Computed values

## SnPb2Se2Te (Immm)
WC results
calculated band gap: 0.00 eV

## FePTe3, nanosheet
PBE results
lattice constant a: 6.691 Å
mean distance to the nearest neighbour: 2.491 Å
height between the outermost atoms: 3.008 Å
mean distance from P to its nearest neighbour: 2.169 Å